{"compound": "an extra Nb atom in hydrogenated amorphous silicon carbonitride (SiCN:H) with 39% H", "system": "charge +1, mean over cells' lowest sites", "method": "r2SCAN", "remark": "this method missed its lab check; the glass is a bond-switching model", "distance from Nb to its nearest neighbor [Å]": 1.83}
{"compound": "Si", "space_group": "Fd-3m, no. 227", "system": "Nb_Si at the perfect screw dislocation, Burgers vector 1/2⟨110⟩, line along ⟨110⟩, core structure: glide set, reconstructed with a double period, one defect per 15.4 Å of line", "method": "r2SCAN", "Nb nearest-neighbour distance at the dislocation core (q = 0) [Å]": 2.45, "Löwdin Q(Nb), core site, charge state 0 [e]": 0.42, "m_Hirshfeld(Nb) at the dislocation core, q = 0 [μ_B]": 0.63, "distance from the dislocation core center to the most stable site, q = 0 [Å]": 1.1, "excess Voronoi volume of its most stable site in the clean dislocation core, for charge state 0 [%]": 4.5}